{"compound": "zinc-blende Si₀.₅Ge₀.₅(110) slab", "system": "d_slab = 17.7 Å, hydrogen termination", "method": "MS2", "ionization potential [eV]": 4.73}
{"compound": "In3GaN4", "space_group": "R3m", "system": "(11-20) surface, 6.9 Å film", "method": "r2SCAN", "remark": "doubtful: it includes the strain energy of another functional's geometry", "surface energy γ [J/m2]": 1.45}
{"compound": "guanajuatite (Bi₂Se₃)", "system": "(001) surface plane, 5.7 Å thin film", "method": "HSE06@PBE", "computed bandgap energy [eV]": 1.18, "measured": "bulk Bi2Se3 (tetradymite, R-3m): band gap = 0.27 eV (298 K)"}
{"compound": "BiSb₃Te₆", "space_group": "Cm", "system": "2D form, 3L", "method": "PBEsol+D3(BJ)", "ionization potential [eV]": 4.72}
{"compound": "CoPd", "space_group": "P-3m1", "system": "(10-10) surface, 9.1 Å film", "method": "LDA", "net magnetic moment μ [Bohr magnetons per atom]": 1.03}
{"compound": "Ga₂AlAs₃(112̄0) slab", "space_group": "P3m1", "system": "4.1 Å thin film", "method": "PBE", "average nearest-neighbor distance [angstrom]": 2.431, "separation of the film's two opposite outermost atomic planes [angstrom]": 2.555, "closest atom–atom distance [angstrom]": 2.419}
{"compound": "In₂Te₂S", "space_group": "Cm", "method": "PET-OMAD-S (machine-learned potential)", "E_form [eV/atom]": -0.33}
{"compound": "argutite (GeO₂)", "system": "neutral oxygen vacancy defect, O-rich environment, 24 atoms per supercell", "method": "PBE+D3", "remark": "doubtful: it includes the strain energy of another functional's geometry", "formation energy E_f [eV]": 4.45}
{"compound": "Zn₄Sn₄SbP₇", "space_group": "P1", "method": "rSCAN", "remark": "doubtful: it includes the strain energy of another functional's geometry", "E_form [eV/atom]": -0.22}
{"compound": "Y2AlSi2", "space_group": "C2/m", "system": "neutral Si vacancy, 35-atom cell, from the pure elements", "method": "MACE-MPA-0 (machine-learned potential)", "formation energy E_f [eV]": 1.78}
{"compound": "HfO₂(100) slab", "space_group": "C2/m", "system": "18.9 Å thin film", "method": "PBE0@PBE", "computed bandgap energy [eV]": 5.93, "measured": "bulk HfO2 (amorphous): band gap = 5.7 eV (electron energy loss spectroscopy)"}
{"compound": "SrSnO₃", "space_group": "Imma", "method": "MACE-MPA-0+D3(BJ) (machine-learned potential)", "E_form [eV/atom]": -2.51}
{"compound": "PtInGa", "space_group": "F4̄3m", "method": "PBE", "E_form [eV/atom]": -0.48}
{"compound": "SnPS₃", "space_group": "R3̄", "system": "2D form, 1 monolayer", "method": "r²SCAN+rVV10", "effective mass of electrons [m_0]": 0.78}
{"compound": "Mg₂CdZn₃O₆", "space_group": "P3m1", "system": "nitrogen at the oxygen position (site 5 of 6), 1 of 18 replaced", "method": "PBE", "unit-cell parameter a [angstrom]": 3.330, "lattice constant c [angstrom]": 16.24, "average distance from the dopant site to its 4 nearest neighbors [angstrom]": 2.103, "volumetric strain based on volume per atom [%]": 0.044}
{"compound": "PNbS₄", "space_group": "I4̄", "method": "PBEsol", "volume [Å3/atom]": 24.6}
{"compound": "ordered Na₀.₅Li₀.₅Ga₄", "space_group": "C2/m", "system": "neutral gallium vacancy defect (site 4 of 4), supercell of 30 atoms", "method": "r2SCAN", "mean outward NN displacement Δr around the defect [angstrom]": -0.104, "maximum displacement of a host atom from its unrelaxed position [angstrom]": 0.205}
{"compound": "CrTiN₂", "space_group": "R3̄m", "system": "tantalum at the titanium position, 1 of 7 replaced", "method": "r2SCAN", "substitutional energy [eV]": 1.77}
{"compound": "ordered W₀.₅Mo₀.₅N(100) slab", "space_group": "Imm2", "system": "5.7 Å thin film", "method": "optB88-vdW", "work function Φ [eV]": 4.78}
{"compound": "Ni₃Fe(100) slab", "space_group": "I4/mmm", "system": "7.0 Å thin film", "method": "PBEsol", "surface energy γ [J/m2]": 2.73}
{"compound": "ordered GaTe₀.₂₅Se₀.₇₅", "space_group": "P3m1", "system": "silicon at the gallium position (site 4 of 4), dopant: Si, 25%", "method": "LDA", "remark": "doubtful", "net spin magnetization integrated over the cell [μB]": 0.000, "largest local magnetic moment (spin contribution) [μB]": 0.000}
{"compound": "ordered Zr₀.₅Ti₀.₅Cu", "space_group": "Cm", "method": "PBEsol", "electronic DOS in a window of about ±0.4 eV centered on the Fermi energy [states/eV per atom]": 1.069}
{"compound": "Li₂AgAl", "space_group": "F4̄3m", "method": "PBE", "electronic DOS in a window of about ±0.2 eV centered on the Fermi energy [states/eV per atom]": 0.319, "mean Fermi velocity ⟨v_F⟩ [10⁵ m/s]": 10.06}
{"compound": "In3AlGa2N6", "space_group": "P31m", "method": "PET-OMat-S (machine-learned potential)", "E_form [eV/atom]": -0.31}